A C atom (in a molecule with no bond to the surface; bonded to 2 H and 2 C; one of 4 alike) of intact adsorbed HexSH on α-cristobalite SiO2(101) with 4.9 single silanols per nm² (coverage 0.61 per nm²) was studied in r2SCAN+rVV10, where its internuclear distance of the carbon-hydrogen bond equals 1.10 Å, its internuclear distance of the carbon-carbon bond equals 1.52 Å and its Δz above the uppermost heavy atom of the adsorbate-free surface equals 2.4 Å.